Calculated properties

## tetragonal FeIr3 (P4/mmm)
r2SCAN results
nearest neighbours (Fe–Ir): 2.63 Å
nearest neighbours (Ir–Ir): 2.72 Å

## monoclinic Pt8Cu2Ga (C2/m)
r2SCAN results
nearest neighbours (Pt–Cu): 2.66 Å
nearest neighbours (Pt–Ga): 2.68 Å

## SrPdPt4 (P-6m2)
r2SCAN results
nearest neighbours (Pd–Pt): 2.69 Å
nearest neighbours (Pt–Pt): 2.69 Å
nearest neighbours (Sr–Pd): 3.13 Å

## rhombohedral Sr2CuZn6Al (R-3m)
r2SCAN results
nearest neighbours (Cu–Zn): 2.35 Å
nearest neighbours (Zn–Al): 2.58 Å
nearest neighbours (Sr–Zn): 3.31 Å

## rhombohedral Ti3Sb2(PO4)6 (R3)
r2SCAN results
nearest neighbours (P–O): 1.49 Å
nearest neighbours (Ti–O): 1.80 Å
nearest neighbours (Sb–O): 1.98 Å

## hexagonal LaRh3Sn2 (P6mm)
r2SCAN results
nearest neighbours (Rh–Sn): 2.66 Å
nearest neighbours (La–Rh): 3.03 Å

## Sr10Fe10O29 (Pmmm)
r2SCAN+U results
nearest neighbours (Fe–O): 1.86 Å
nearest neighbours (Sr–O): 2.62 Å

## C8H12MnN2O4S (Pmc21)
r2SCAN+rVV10 results
nearest neighbours (N–H): 1.02 Å
nearest neighbours (H–C): 1.09 Å
nearest neighbours (C–C): 1.39 Å
nearest neighbours (O–S): 1.48 Å
nearest neighbours (Mn–O): 2.14 Å

## hexagonal Co2Ta9S6 (P-62m)
r2SCAN results
nearest neighbours (Ta–S): 2.38 Å
nearest neighbours (Co–Ta): 2.43 Å

## La3Rh8In (R3m)
r2SCAN results
nearest neighbours (Rh–Rh): 2.64 Å
nearest neighbours (La–Rh): 3.06 Å
nearest neighbours (Rh–In): 3.08 Å

## tetragonal ordered IrIn0.5Ga0.5 (P4/mmm)
r2SCAN results
nearest neighbours (Ir–Ga): 2.60 Å
nearest neighbours (Ir–In): 2.84 Å

## monoclinic Ti3W (P2_1/m)
r2SCAN results
nearest neighbours (W–W): 2.67 Å
nearest neighbours (Ti–W): 2.71 Å